DFT results

formula & system & functional & remark & result \\
\hline
W-for-Ni substitution at the (101) twin boundary of MnP-structure NiSi & 1.98 solutes per nm² of boundary & r2SCAN + Landauer transport & this method missed its lab check on pure metals' clean boundaries; a lower structure may exist; may not be converged & specific resistance added to the clean boundary's 1.26 fΩ m²; specific resistance 2.93 fΩ m²; mean electron reflection probability 64.7 %; Landauer conductance per area 0.2206 ×10¹⁵ S/m² \\
Ru(0001), with a quarter layer of O in hcp hollows (2×2) & band of the Ti-Cl stretch of Cl bonded to Ti (one mode per cell) at the reacting site after the step TiCl4 → TiCl3* + Cl*, cell area 1.0 nm² & rev-vdW-DF2 & such values missed their lab check in r2SCAN+rVV10; the product may have lower forms & harmonic wavenumber 426 cm-1 \\